thermal ALD cycle Rh(CH2CHCH2)3/purge/HI/purge/H2/purge for Rh growth on Rh(111), doses: 10 Pa for 2 s then 100 Pa for 10 s then 100 Pa for 10 s, with 5 s purges by a mean-field microkinetic model on optB88-vdW//rev-vdW-DF2 (worse than guessing on published processes) (remark: this model missed its lab check; the model has no sink for the precursor's carbon, so any that stays limits growth; self-limited growth) -> net growth per cycle (GPC) of Rh at 100 °C 0.63 atoms/nm², net growth per cycle (GPC) of Rh at 200 °C 1.3 atoms/nm², net growth per cycle (GPC) of Rh at 300 °C 1.3 atoms/nm², net growth per cycle (GPC) of Rh at 400 °C 1.3 atoms/nm²